Calculated properties

We ran r2SCAN+rVV10 on Au2MoS4 (P63/mmc) and found that its mass per unit volume is 7.70 g/cc, its E_compound − E_competing phases is 280 meV per atom, its cohesive energy per atom is 3.90 eV atom⁻¹ and its density of states at the Fermi energy is 0.37 per eV per atom. Measurements on ClLiO4 (Pnma) find a density of 2.43 g/cm³ (given as specific gravity). When ClLiO4 (Pnma, No. 62) is calculated with r2SCAN, the mass per unit volume is 2.50 g/cc, the E_compound − E_competing phases is 63 meV per atom and the cohesive energy per atom is 3.02 eV atom⁻¹. We ran r2SCAN on BaGe2N5Nb (P21/c, No. 14) and found that its mass per unit volume is 5.46 g/cc, its E_compound − E_competing phases is 2 meV per atom and its cohesive energy per atom is 5.17 eV atom⁻¹. When NbNi (Pmc21, No. 26) (non-spin-polarized) is calculated with r2SCAN, the mass per unit volume is 9.00 g/cc, the cohesive energy per atom is 5.75 eV atom⁻¹ and the density of states at the Fermi energy is 0.961 per eV per atom. We ran r2SCAN on Ag2AlPd (P21, No. 4) and found that its mass per unit volume is 9.11 g/cc, its E_compound − E_competing phases is 25 meV per atom, its cohesive energy per atom is 3.80 eV atom⁻¹ and its density of states at the Fermi energy is 0.24 per eV per atom. We ran r2SCAN+U on CrF5V (C2/c, No. 15) and found that its mass per unit volume is 3.59 g/cc and its E_compound − E_competing phases is 50 meV per atom. We ran r2SCAN+rVV10 on GdBi3O6 (P-1) and found that its mass per unit volume is 8.55 g/cc, its E_compound − E_competing phases is 29 meV per atom and its cohesive energy per atom is 4.85 eV atom⁻¹. We ran r2SCAN on CrRu4V3 (Im-3m, No. 229) and found that its mass per unit volume is 9.43 g/cc, its cohesive energy per atom is 5.57 eV atom⁻¹ and its density of states at the Fermi energy is 0.784 per eV per atom. When LiFe2Pd3Al6 (P-3m1) is calculated with LDA, the mass per unit volume is 6.57 g/cc, the E_compound − E_competing phases is 51 meV per atom and the density of states at the Fermi energy is 0.29 per eV per atom. When Mn2N9Nb2Ti7 (I4/mmm, No. 139) is calculated with r2SCAN, the mass per unit volume is 6.21 g/cc, the E_compound − E_competing phases is 41 meV per atom, the cohesive energy per atom is 6.35 eV atom⁻¹ and the density of states at the Fermi energy is 0.41 per eV per atom. When O3Sr4 (Pmmm, No. 47) is calculated with r2SCAN, the mass per unit volume is 4.31 g/cc, the E_compound − E_competing phases is 39 meV per atom, the cohesive energy per atom is 4.75 eV atom⁻¹ and the density of states at the Fermi energy is 0.18 per eV per atom. When Bi3Cu3Si2 (P1, No. 1) is calculated with r2SCAN+rVV10, the mass per unit volume is 8.33 g/cc, the E_compound − E_competing phases is 74 meV per atom, the cohesive energy per atom is 3.68 eV atom⁻¹ and the density of states at the Fermi energy is 0.19 per eV per atom. Measurements on BiO4V (pucherite, Pbcn) find a density of 6.57 g/cm³ (calculated from X-ray cell). We ran r2SCAN on BiO4V (C2, No. 5) and found that its mass per unit volume is 5.80 g/cc, its E_compound − E_competing phases is 51 meV per atom and its cohesive energy per atom is 5.12 eV atom⁻¹. We ran r2SCAN on SiTi2Zn3 (Fmmm, No. 69) and found that its mass per unit volume is 5.98 g/cc, its E_compound − E_competing phases is 42 meV per atom, its cohesive energy per atom is 3.47 eV atom⁻¹ and its density of states at the Fermi energy is 0.45 per eV per atom. We ran r2SCAN+rVV10 on H12Mn2Na3V2 (P-4, No. 81) and found that its mass per unit volume is 2.48 g/cc, its E_compound − E_competing phases is 105 meV per atom, its cohesive energy per atom is 2.66 eV atom⁻¹ and its density of states at the Fermi energy is 0.29 per eV per atom. We ran r2SCAN+rVV10 on VPdSb2 (P-3m1) and found that its mass per unit volume is 8.07 g/cc, its E_compound − E_competing phases is 80 meV per atom, its cohesive energy per atom is 4.02 eV atom⁻¹ and its density of states at the Fermi energy is 0.65 per eV per atom.